Calculated properties

a Σ = 11 (332) CSL boundary in molybdenum with C inserted in void 3 and O in place of the tightly packed Mo atom was studied in PET-MAD (a learned potential), where its segregation energy normalised per defect equals -0.999 eV and its excess volume equals 0.936 Å.

a (31-40) ruthenium grain boundary with the atom at its small-volume site removed was studied in PET-MAD (a learned potential), where its segregation energy normalised per defect equals -1.38 eV, its interfacial energy of the grain boundary equals 1.89 J/m2 and its excess volume equals 0.319 Å.

Within PET-OMATPES (a learned potential), a Σ = 19 (331) cobalt grain boundary with a substitutional fluorine solute on the expanded site is found to have a segregation energy normalised per defect of -2.54 eV, an interfacial energy of the grain boundary of -1.65 J/m2 and an excess volume of 0.905 Å.

the F-decorated Σ7(123) GB in W (interstitial position 1) was studied in DFT (r2SCAN), where its segregation energy normalised per defect equals -3.85 eV and its excess volume equals 0.788 Å.

Within PET-MAD (a learned potential), a Σ13(510) grain boundary in molybdenum with sulfur occupying interstitial position 1 and carbon occupying interstitial position 3 is found to have a segregation energy normalised per defect of -1.31 eV, an interfacial energy of the grain boundary of 0.0274 J/m2 and an excess volume of 0.809 Å.

a (11-23) grain boundary in ruthenium doped interstitially with sulfur at position 3 was studied in PET-MAD (a learned potential), where its segregation energy normalised per defect equals -1.81 eV, its interfacial energy of the grain boundary equals 0.576 J/m2 and its excess volume equals 0.579 Å.

a Σ3(112) boundary in copper decorated with interstitial O in void 1 and interstitial C in void 2 was studied in PET-MAD (a learned potential), where its segregation energy normalised per defect equals -0.448 eV, its interfacial energy of the grain boundary equals -0.262 J/m2 and its excess volume equals 0.682 Å.

Within PET-MAD (a learned potential), the ruthenium (11-23) grain boundary containing interstitial carbon (site 1) and interstitial oxygen (site 2) is found to have a segregation energy normalised per defect of -1.42 eV, an interfacial energy of the grain boundary of -0.0217 J/m2 and an excess volume of 0.522 Å.

a (10-11) grain boundary in Ru with interstitial C at site 1 and substitutional C at the tight site was studied in PET-MAD (a learned potential), where its segregation energy normalised per defect equals -0.224 eV, its interfacial energy of the grain boundary equals -0.147 J/m2 and its excess volume equals 0.962 Å.

Within r²SCAN (relaxing), the S-doped Cu Σ3(112) GB (GB model 2, interstitial site 1) is found to have a segregation energy normalised per defect of -1.10 eV, an interfacial energy of the grain boundary of 0.486 J/m2, an excess volume of 0.572 Å and a grain boundary specific resistivity of 0.5275 fΩ m².

Within PET-MAD (a learned potential, grain ang: 16, relaxed ang: 12), a Σ3 twist (110) grain boundary in Mo with O in hole 1 is found to have a segregation energy normalised per defect of -1.91 eV, an interfacial energy of the grain boundary of -0.813 J/m2 and an excess volume of 0.287 Å.

Within PET-MAD (a learned potential), a Σ13(320) grain boundary in Mo with S in hole 2 is found to have a segregation energy normalised per defect of -2.15 eV and an excess volume of 0.387 Å.

the W Σ11(332) grain boundary with O at interstitial site 3 and H substituted at the loose site was studied in PET-MAD (a learned potential), where its segregation energy normalised per defect equals -1.56 eV, its interfacial energy of the grain boundary equals 0.23 J/m2 and its excess volume equals 1.08 Å.

Within PET-MAD (a learned potential), a (10-15) GB in Ru with C occupying interstitial sites 1 and 2 and S substituting for Ru at the compressed site is found to have a segregation energy normalised per defect of -1.14 eV, an interfacial energy of the grain boundary of 0.0378 J/m2 and an excess volume of 0.703 Å.

Within PET-MAD (a learned potential), the C-doped Cu Σ9(114) grain boundary (small-volume substitutional site) is found to have a segregation energy normalised per defect of 0.267 eV and an excess volume of 0.437 Å.

Within PET-MAD (a learned potential), a (11-21) boundary between ruthenium grains with interstitial oxygen impurities in cavities 1 and 2 is found to have a segregation energy normalised per defect of -0.0616 eV, an interfacial energy of the grain boundary of 0.586 J/m2 and an excess volume of 0.685 Å.